{"formula": "Cd3HgZn2Te6", "sg": "Cm", "xc": "PET-OMAD-S (machine-learned potential)", "bulk modulus K [GPa]": 43}
{"formula": "Zr2NbN3", "sg": "Fmmm", "xc": "DFT-PBE", "average volume per atom [Å3/atom]": 11.7}
{"formula": "Co4InZn", "sg": "P-6m2", "xc": "DFT (LDA)", "ρ [g/cc]": 9.604, "mean nearest-neighbour (NN) spacing [Å]": 2.348, "a [Å]": 4.130, "c-axis length [Å]": 4.868, "average of the 11 shortest interatomic distances from the Zn site [Å]": 2.534}
{"formula": "Ga2CS", "sg": "R3m", "case": "+2% uniaxial strain along [0001], other dimensions held", "xc": "AM05", "strain energy per atom [meV per atom]": 2.308, "uniaxial stress (tension positive) [GPa]": 2.061}
{"formula": "CsCl-type ZnAu", "xc": "DFT-PBE", "enthalpy of formation [eV per atom]": -0.21, "experimental value": "formation enthalpy -46.1 kJ/mol (298 K)"}
{"formula": "LaIn3Si2", "sg": "P6/mmm", "xc": "PET-OMAD-S (machine-learned potential)", "bulk modulus K [GPa]": 58}
{"formula": "Sc3In2N5", "sg": "Immm", "case": "at 10 GPa", "xc": "DFT (LDA)", "maximum first-shell bond length around nitrogen [Å]": 2.268, "volumetric change [%]": -4.214}
{"formula": "Pd2Cu3", "sg": "P4/mmm", "case": "+3.38% shear strain between [110] and [001]", "xc": "DFT-PBE", "remark": "doubtful", "electronic density of states near the Fermi level (within about 0.2 eV) [states/eV per atom]": 0.399}
{"formula": "GeSn2ZnO4", "sg": "Imm2", "case": "at 3 GPa", "xc": "rev-vdW-DF2", "CBM effective mass [m0]": 0.36}
{"formula": "CuAu-I GaAlAs2", "xc": "HSE06@PBE", "theoretical bandgap energy [eV]": 1.88}
{"formula": "SiGe", "sg": "R-3m", "case": "keeping the SiSn lattice", "xc": "DFT-PBEsol", "remark": "doubtful", "electronic density of states near the Fermi level (within about 0.2 eV) [states/eV per atom]": 0.040}
{"formula": "K2TiF6", "sg": "P-3m1", "case": "+1.5% shear strain between [11-20] and [1-100]", "xc": "DFT-PBEsol", "lowest optical phonon frequency at Γ (imaginary shown as negative) [cm-1]": 38.44, "ε∞ (isotropic average)": 2.330, "polarization-averaged long-wavelength refractive index": 1.527, "experimental value": "unstrained K2TiF6 (P-3m1): refractive index 1.475 (at 589 nm)"}